compound; space group; case; theory; result
TmBi2O4Br; P4/mmm; +0.75% biaxial strain in the (001) plane; DFT-PBEsol; "electronic density of states near the Fermi level (within about 0.2 eV) 0.809 states/eV per atom; spin polarization near EF -100 %; largest single-site spin moment (m_max) 1.794 μ_B; strain energy Es 1.283 meV atom⁻¹; average in-plane stress (σxx + σyy)/2 (tensile > 0) 1.706 GPa"
V3CuN; Pm-3m; -; DFT-PBEsol; "electronic density of states near the Fermi level (within about 0.2 eV) 1.026 states/eV per atom; GH 95.81 GPa; polycrystalline Young's modulus (Hill) 253.2 GPa; elastic modulus C11 405.2 GPa; elastic modulus C12 151.9 GPa; elastic modulus C44 79.40 GPa"
rhombohedral LaCuO3; -; -; TM; electronic density of states near the Fermi level (within about 0.2 eV) 0.272 states/eV per atom
B2 CoAl; Pm-3m, no. 221; (111) biaxial strain, ε∥ = +3%, ε⊥ = 0; hybrid DFT (HSE06); "electronic density of states near the Fermi level (within about 0.2 eV) 0.217 states/eV per atom; mean Fermi speed 3.382 10⁵ m/s; strain energy Es 29.96 meV atom⁻¹; average in-plane stress (σxx + σyy)/2 (tensile > 0) 13.42 GPa"